Calculated properties

Compound & Symmetry & Functional & Remark & K/μ & P-wave velocity V$_P$ [km s⁻¹] & Transverse acoustic velocity [km s⁻¹] & v$_m$ [km s⁻¹] & Θ$_D$ [K] & κ$_{ph}$,min [W m⁻¹ K⁻¹] \\
\hline
Mg2Ga2Se4S & P-3m1 & r2SCAN+rVV10 & - & 1.79 & 4.05 & 2.29 & 2.55 & 269 & 0.60 \\
FePt$_6$Al & P4/mmm & DFT-r2SCAN & metallic, and in good metals electrons carry most of the heat & 2.62 & 4.61 & 2.32 & 2.60 & 316 & 0.86 \\
Ba$_4$HfRu$_3$O$_{12}$ & R$\bar{3}$m & DFT-r2SCAN & - & 2.79 & 5.20 & 2.56 & 2.87 & 355 & 0.99 \\
TbFe4Al8 & I4/mmm, tetragonal & DFT-r2SCAN & metallic, and in good metals electrons carry most of the heat & 1.34 & 6.74 & 4.13 & 4.55 & 555 & 1.4 \\
SeO$_2$ & P2$_1$2$_1$2$_1$ & r2SCAN+rVV10 & - & 1.24 & 3.49 & 2.18 & 2.40 & 294 & 0.74 \\
C$_{15}$H$_{10}$CsNO$_5$ & P2$_1$ & r2SCAN+rVV10 & - & 3.38 & 3.48 & 1.61 & 1.81 & 247 & 0.78 \\
Mg$_4$Au$_5$Bi & P4/mmm & DFT-r2SCAN & metallic, and in good metals electrons carry most of the heat & 4.06 & 3.18 & 1.37 & 1.55 & 173 & 0.46 \\
Na$_5$CoH$_8$ & Cmmm & DFT-r2SCAN & - & 1.37 & 5.37 & 3.26 & 3.60 & 457 & 1.2 \\
SrErCuS$_3$ & Cmcm & DFT-r2SCAN & - & 3.27 & 4.04 & 1.88 & 2.12 & 228 & 0.56 \\
C$_8$H$_8$Cl$_2$CuN$_4$O$_8$ & C2/c & r2SCAN+rVV10 & - & 2.09 & 4.76 & 2.57 & 2.87 & 393 & 1.2 \\
Hf3TiAs4 & P3m1 & DFT-r2SCAN & metallic, and in good metals electrons carry most of the heat & 1.76 & 4.91 & 2.79 & 3.10 & 345 & 0.81 \\
ordered Hg$_{0.5}$Zn$_{0.5}$S$_2$C$_2$N$_2$ & I$\bar{4}$ & DFT-r2SCAN & - & 2.00 & 2.24 & 1.23 & 1.37 & 149 & 0.35 \\
Ba$_2$Ta$_2$O$_7$ & C2/m & DFT-r2SCAN & - & 3.43 & 3.69 & 1.69 & 1.90 & 207 & 0.53 \\
CrTeS & P3m1 & r2SCAN+rVV10 & metallic, and in good metals electrons carry most of the heat & 2.48 & 3.33 & 1.71 & 1.91 & 203 & 0.48 \\
α-CaGe$_2$ & - & DFT-r2SCAN & metallic, and in good metals electrons carry most of the heat & 1.45 & 5.01 & 3.00 & 3.32 & 345 & 0.75 \\
Ag4Sb & I4/m & DFT-r2SCAN & metallic, and in good metals electrons carry most of the heat & 4.80 & 3.40 & 1.37 & 1.55 & 173 & 0.48 \\